{"compound": "wurtzite AlN", "space_group": "P6_3mc, No. 186", "system": "substitutional Au impurity at the Al site (Au_Al), charge -1, spin 1/2, about C3v symmetry, nucleus: Au with 4 N at 2.15 to 2.20 Å, part of the defect and with the most spin", "method": "HSE06", "remark": "transition-metal guests' couplings missed their lab check; the orbital term is left out, and may be large", "A_iso(¹⁹⁷Au) [MHz]": -109, "¹⁹⁷Au anisotropic hyperfine coupling b (A_∥ = a + 2b) [MHz]": 25.7}
{"compound": "quartz (O2Si)", "space_group": "P3_221, No. 154", "system": "substitutional Zr impurity at the Si site adjacent to a substitutional Zr impurity at the Si site (Zr_Si–Zr_Si), charge +1, spin 1/2, about C1 symmetry, nucleus: Zr with 4 O at 1.91 to 2.10 Å, part of the defect, 2.1 Å from the atom with the most spin", "method": "PBEsol on HSE06 geometries", "remark": "the sign means little, as η is near 1", "⁹¹Zr quadrupole coupling constant C_Q [MHz]": -23.9}